wurtzite AlN with Zn on 8.33% of the cation sites and Ti on 8.33% of the cation sites, stress-free, one quasi-random Al40Zn4Ti4N48 cell, uniform polarization reversal through the layered hexagonal structure
functional: DFT (r2SCAN)
remark: not checked against measurements
polarisation switching barrier: 187.5 meV per formula unit
ΔE(reversed − initial), same dopant site occupancy: 3.8 meV per formula unit
c-axis spontaneous polarization, half the polarization change on switching: 130.4 μC/cm2

α-In₂Se₃ homobilayer (both tetrahedrally coordinated sides at the outer surfaces) switching from AbBcA BaCcB to AbBcA CbAaC by interlayer sliding, ε_biaxial = -4%, registry given bottom first, anions in caps
functional: r2SCAN+rVV10
remark: not checked against measurements; a layer's own planes slip at some shifts, so it may keep its form only by symmetry
lattice constant set equal to that of the correspondingly strained monolayer: 3.867 Å
electrostatic potential step change (top − bottom, in vacuum): -25.4 mV
2D switchable OOP polarization (half the absolute change in dipole moment per area): 0.112 pC/m
interlayer binding energy per unit area: 16.59 meV Å⁻²
maximum interlayer shear stress: 300 MPa

N on O's site in amorphous In-Ga oxide (In:Ga = 1:2), at an O site originally bonded to Ga at 1.85 Å, In at 2.12 Å, In at 2.19 Å, Ga at 2.21 Å
functional: hybrid DFT (HSE06)
remark: a learned potential made the glass; not checked against measurements, and a related check on crystals missed; the RPA puts such levels lower in energy; one site in one model
(+/−) CTL below the CBM: 1.43 eV

Si2Cl6 adsorbed on hydroxylated monoclinic HfO2(-111), with 2.3 terminal OH and 2.3 bridging OH per nm², coverage 0.76 per nm², intact
functional: r2SCAN+rVV10
remark: not checked against measurements; partly dissociated, with a bond stretched by over 18%; at best metastable, as a reacted form is lower in r2SCAN+rVV10
adsorbate binding energy Eb (more negative = stronger binding): -1.97 eV

β-Si₃N₄(0001) surface with OH and NH densities of 6.0 and 6.0 nm⁻², respectively, inhibitor layer of trimethoxy(propyl)silane (bound by Si(nPr)(OMe)3 + H* → SiC5H13O2* + CH4O), cell footprint 1.50 nm²
functional: rev-vdW-DF2//r2SCAN+rVV10
remark: r2SCAN+rVV10 missed its lab check on layers' densities and losses; the slab has a lower form; this layer may not form
saturation packing density, limited by available sites or by a loss of over 0.5 eV in energy gain relative to the first molecule: 2.0 molecules per nm²

bare α-quartz SiO2(0001), closed by siloxane bridges, recoil ejection of O from the surface, T = 0 K, cell area A = 1.44 nm², E_recoil = 10.5 eV, outward and ⊥ surface, outermost O bound to 2 substrate Si atoms, single trajectory
functional: r2SCAN molecular dynamics
restoring force F acting on the recoiling O atom at 4.93 fs: 6.83 eV/Å
restoring force F acting on the recoiling O atom at 10.93 fs: 7.60 eV/Å
restoring force F acting on the recoiling O atom at 20.11 fs: 1.84 eV/Å
restoring force F acting on the recoiling O atom at 33.93 fs: 1.28 eV/Å
restoring force F acting on the recoiling O atom at 54.65 fs: 0.36 eV/Å

the gas-phase insertion Pt(CH3)2(cod) + SiF2 → Pt(SiF2CH3)(CH3)(cod), cod: 1,5-cyclooctadiene
functional: ωB97X-D3(BJ)
reaction entropy ΔSr (298 K, 1 bar): -165.3 J/(mol K)
zero-point vibrational energy contribution to the heat of reaction: 6.4 kJ mol⁻¹

dissociative electron capture by gaseous IrH₂Cl₂ to give IrHCl₂⁻ and atomic hydrogen
functional: B2GP-PLYP-D3(BJ)//ωB97X-D3(BJ)
remark: not checked against measurements
0 K thermochemical threshold energy: -0.23 eV

the gas-phase dissociation SiCl(OH)2⁺ → Si(OH)2 + Cl⁺
functional: ωB97M-V//ωB97X-D3(BJ)
remark: not checked against measurements
D(0 K): 8.54 eV

the reaction cyclo[CCCHCH(O)CHCH]* → cyclo[CCCCHCH(O)CH]* + H* on Mo(110)
functional: RPBE//rev-vdW-DF2
Ea from the adsorbed reactant: 1.49 eV

amorphous oxide with a metal composition of In:Ga:Zn = 3:1:1, O atom (bonded to 2 In, 1 Ga and 1 Zn; 3.56 Å from the defect) at an O vacancy (charge 0; the missing O was bonded to 2 In and 1 Zn; nearest metals In at 1.3 Å, In at 2.2 Å, Zn at 2.8 Å, Ga at 3.2 Å and In at 3.5 Å)
functional: LAK on r2SCAN geometries
remark: such values missed their lab check; a learned potential made the glass; includes a lasting rearrangement of the glass
C_Q (e²qQ/h) of ¹⁷O: -3.97 MHz

amorphous oxide with a metal composition of In:Ga:Zn = 5:1:6, O atom (of a hydroxyl; neighbours Zn at 2.12 Å (which has 4 O), Zn at 2.18 Å (4 O), In at 2.22 Å (5 O); H at 0.972 Å; 0.97 Å from the defect) at interstitial H (charge +1; as a hydroxyl; nearest metals Zn at 2.5 Å, Zn at 2.6 Å, In at 2.7 Å, In at 3.0 Å and Zn at 3.3 Å)
functional: HSE06 ΔSCF on r2SCAN geometries
remark: a learned potential made the glass; without the cell's charged background, about 0.2 eV higher per unit of positive charge
core-electron binding energy shift ΔCEBE of O 1s from the O mean in the defect-free film: 2.05 eV